Computed values

InGaZnO4 in the amorphous phase, O atom (neighbours Ga at 1.91 Å (which has 5 O), In at 2.06 Å (5 O), In at 2.12 Å (3 O); 3.34 Å from the defect) at an O vacancy holding one H (charge 0; as H on metal; the missing O was bonded to 2 In and 1 Zn; nearest metals In at 1.9 Å, In at 2.2 Å, Zn at 2.4 Å, Ga at 3.4 Å and Ga at 3.6 Å) by LAK on r²SCAN geometries (remark: a learned potential made the glass; it may ionize in a larger cell; this form is never the stable one in HSE06) => s contribution to the local spin moment in the PAW sphere 0.009 electrons, p-orbital spin population in the atom's PAW sphere 0.043 electrons